With r²SCAN, we obtain for tetragonal Sn₄InMg₂Cu₉Te₁₆ [P4̄] a net spin moment of 0.00 μ_B/atom. With r²SCAN, we obtain for rhombohedral V₃NiO₆ [R3̄] a net spin moment of 0.30 μ_B/atom.